Task: estimate the r²SCAN+rVV10 result for Be/Ti co-doped rocksalt AlN with 8.33% Be and 8.33% Ti on the cation sites (cell and ions relaxed to zero stress, single Al40Be4Ti4N48 SQS cell).
Answer: effective coordination number of N 5.7 and mean bond length of N 2.006 Å

Task: estimate the r²SCAN+rVV10 result for layered hexagonal (held flat) AlN with Ca on 16.7% of the cation sites and Ti on 16.7% of the cation sites (clamped to the wurtzite phase's (0001) plane at +2% biaxial strain, one quasi-random Al32Ca8Ti8N48 cell).
Answer: effective coordination number of N 3.6 and mean bond length of N 1.924 Å